an optimally tuned hybrid (PBE-based, with a spin-orbit correction) gives K2NiF4-type O4Sr2Ti a calculated excess of the least direct gap over the band gap, by the optimally tuned hybrid of 0.16 eV.

an optimally tuned hybrid (PBE-based, with a spin-orbit correction) predicts that LaGeBO5 (P31) has a calculated excess of the least direct gap over the band gap, by the optimally tuned hybrid of 0.01 eV.

an optimally tuned hybrid (PBE-based, with a spin-orbit correction) gives ZrO2 (Pca21) a calculated excess of the least direct gap over the band gap, by the optimally tuned hybrid of 0.14 eV.

an optimally tuned hybrid (PBE-based, with a spin-orbit correction) gives tetragonal AlIn2P3 (I-4m2) a calculated excess of the least direct gap over the band gap, by the optimally tuned hybrid of 0.00 eV.

an optimally tuned hybrid (PBE-based) predicts that zircon-type O4ScV (I41/amd) has a calculated excess of the least direct gap over the band gap, by the optimally tuned hybrid of 0.00 eV, a tuned share of exact exchange at short range of 21.4 % and a spread of the Wannier function that it's tuned on of 1.10 Å².

an optimally tuned hybrid (PBE-based, with a spin-orbit correction) predicts that AgInSeS (I212121) has a calculated excess of the least direct gap over the band gap, by the optimally tuned hybrid of 0.00 eV.

an optimally tuned hybrid (PBE-based, with a spin-orbit correction) predicts that BaZnO2 (P3121) has a calculated excess of the least direct gap over the band gap, by the optimally tuned hybrid of 0.02 eV.

an optimally tuned hybrid (PBE-based, with a spin-orbit correction) gives ilmenite-type MgGeO3 (R-3) a calculated excess of the least direct gap over the band gap, by the optimally tuned hybrid of 0.13 eV.

an optimally tuned hybrid (PBE-based) gives tetragonal CaLi2S4Si (I-42m) a calculated excess of the least direct gap over the band gap, by the optimally tuned hybrid of 0.00 eV, a tuned share of exact exchange at short range of 35.5 % and a spread of the Wannier function that it's tuned on of 2.06 Å².

an optimally tuned hybrid (PBE-based, with a spin-orbit correction) predicts that tetragonal GeMgN2 (I-42d) has a calculated excess of the least direct gap over the band gap, by the optimally tuned hybrid of 0.00 eV.

an optimally tuned hybrid (PBE-based, with a spin-orbit correction) gives tetragonal AgGaS4Zn2 (I-42m) a calculated excess of the least direct gap over the band gap, by the optimally tuned hybrid of 0.00 eV.

an optimally tuned hybrid (PBE-based, with a spin-orbit correction) gives monoclinic ordered Ga0.25Al0.75N (Cm) a calculated excess of the least direct gap over the band gap, by the optimally tuned hybrid of 0.00 eV.